First-principles data

We ran RPBE ΔSCF on r2SCAN+rVV10 geometries on a C atom (in C6H18N3Ti; bonded to 3 H and N; one of 6 alike) of the adsorbed product of the step Ti(NMe2)4 → Ti(NMe2)3* + NMe2* on clean Cu(100) surface (coverage = 0.99/nm2) (remark: its lab check passed, but had no case like this; the product may have lower forms; the hole is probably overscreened in this small cell; a charge-transfer final state, so the main line may lie higher) and found that its binding energy of the C 1s photoemission line (zero at the Fermi level, calibrated using one measured line) is 286.23 eV.